Crystal, Case, Theory, Remark, Result
"SiO₂(101) (α-cristobalite, 4.9 single silanols/nm²)", "reaction O-Ta(NMe2)3(OH)* + H2O → O-Ta(NMe2)2(OH)2* + HNMe2 (co-reactant's ligand exchange; following O-H* + Ta(NMe2)5 → O-Ta(NMe2)4* + HNMe2 and then O-Ta(NMe2)4* + H2O → O-Ta(NMe2)3(OH)* + HNMe2; the grafted Ta is bonded to one O of the surface), cell area 1.63 nm²", HSE06-D3(BJ)//r²SCAN+rVV10 with a ωB97M-V cluster correction, not checked against measurements, energy change on reactant adsorption (adsorbed minus separated) -1.00 eV; reaction energy from separated reactants to separated products -0.60 eV; reaction energy from isolated reactants to adsorbed products (before desorption) -1.60 eV; gaseous product desorption energy 1.00 eV
otherwise hydrogen-covered silicon (001)-(2×1) surface with SB steps in the rebonded configuration, "reaction In(CH3)3(g) → In(CH3)2* + CH3* (dissociative adsorption) at two neighbouring rebonded atoms at a step's foot (bare Si and bare Si), 4.73 nm² supercell", RPBE//r²SCAN+rVV10, not checked against measurements, "energy of adsorption before reaction, with negative values for bound states 0.11 eV; energy of reaction, from isolated reactants to product -2.46 eV"
β-Si₃N₄(0001) surface with 6.0 NH₂ groups and 6.0 NH groups per nm², "etch step (*N)2(*NH)Ge(NH2) + HCl(g) → (*N)2(*NH)GeCl + NH3(g) (HCl replacing NH2; Ge in place of the reacting Si atom), cell area 1.50 nm²", rev-vdW-DF2//r²SCAN+rVV10, not checked against measurements; a proton is already shared or passed in the adsorbed state, energy change on adsorption of the intact reactant (negative if bound) -1.01 eV